compound	symmetry	case	method	remark	isotropic ⁷³Ge hyperfine coupling a [MHz]	axial ⁷³Ge hyperfine coupling b (A∥ = a + 2b) [MHz]
diamond-cubic Ge	Fd-3m, no. 227	substitutional sulfur impurity adjacent to a substitutional aluminum impurity (S$_\text{Ge}$–Al$_\text{Ge}$), at the measured lattice, charge 0, spin 1/2, about C3v symmetry, nucleus: Ge with 4 Ge at 2.45 Å, 3.92 Å from the atom with the most spin, mean of 6 alike	PBEsol on HSE06 geometries	the cell is far too small for this state; sensitive to the k-mesh; rough, as it's sensitive to the k-mesh; the isotropic part lacks core polarization	-17.3	-0.38